Simulation summary

At the DFT-PBE level, zincblende Si₀.₅Ge₀.₅ (F4̄3m, cubic) shows a volume of 21.9 Å³ per atom.